r2SCAN with HSE06 band edges predicts that an O monovacancy (V_O) in ordered In1.5Ga0.5O3 [Ia-3] (remark: further charges may be stable) has a (+2/+1) thermodynamic transition level above the valence band edge of 2.43 eV, a (+2/+1) thermodynamic transition level below the conduction band edge of 0.32 eV, a (+1/0) thermodynamic transition level above the valence band edge of 2.55 eV and a (+1/0) thermodynamic transition level below the conduction band edge of 0.20 eV.
HSE predicts that migration of the B interstitial in CaF2 (fluorite-type, charge state -1, unpaired electrons: 2) (remark: this method missed its lab check) has a 3D migration barrier of 1.14 eV.
r²SCAN gives a Cu3GaAl2Se6(1 1 -2) slab [C2] (outermost layer 3 Se, subsurface 3 Al, 3 Se and Ga2Al, from the bulk band edges) an electron affinity (EA) of 4.2 eV.
HSE predicts that a Si2NCl5(0 1 0) slab [P21/c] (outermost layer Cl, subsurface Cl and Cl, from the bulk band edges) has an ionization energy of 8.4 eV.
r2SCAN+U gives a rhombohedral CoZrF6(01-12) slab (outermost layer a half-occupied layer of F, subsurface 2 F and CoZr) a μ_loc (topmost Co atoms) of 2.61 μB.
r²SCAN predicts that a HfFeSi(0 0 1) slab [Pnma] (outermost layer Hf, subsurface Si) has a displacement of surface hafnium atoms away from the middle of the slab of -0.07 Å.
r2SCAN with HSE06 band edges predicts that antisite Al on the Si sublattice (Al_Si) in Ca3Al2Si3O12 [Ia-3d] (remark: further charges may be stable) has an emission FWHM at room temperature for electron capture in charge state 0 of 0.77 eV.
HSE gives C on the O site (C_O) in beta-CaSiO3 [P-1] (2i Wyckoff site with reduced coordinates (0.27, 0.32, 0.28)) a (+4/+3) thermodynamic transition level above the valence band edge of 1.05 eV, a (+4/+3) thermodynamic transition level below the conduction band edge of 5.62 eV, a (+1/0) thermodynamic transition level above the valence band edge of 2.94 eV, a (+1/0) thermodynamic transition level below the conduction band edge of 3.72 eV, a (0/-1) thermodynamic transition level above the valence band edge of 3.86 eV and a (0/-1) thermodynamic transition level below the conduction band edge of 2.81 eV.